Calculated properties

We ran r²SCAN on CoSn on amorphous ZrO2 (remark: a learned potential made the glass) and found that its vacuum work function of the separated metal slab is 4.32 eV and its unrelaxed interfacial separation energy per unit area is 0.384 J/m2.
When Nb (100) [Im-3m] grown on InGaN2 (010) [Pmc21] [wurtzite (10-10)] is calculated with r²SCAN+rVV10, the shortest interatomic distance across the interface is 2.10 Å and the interface dipole (ID) is -0.940 eV.
When Ca(OH)2 on GaSe is calculated with r²SCAN+rVV10 with HSE06 band edges, the electron barrier from GaSe into Ca(OH)2 is 2.36 eV.
We ran r²SCAN+rVV10 on YZn (111) [Pm-3m] grown on Pa (110) [I4/mmm] and found that its ideal work of separation is 2.58 J/m2, its shortest interatomic distance across the interface is 2.92 Å and its ΔΦ (YZn relative to Pa) is 0.146 eV.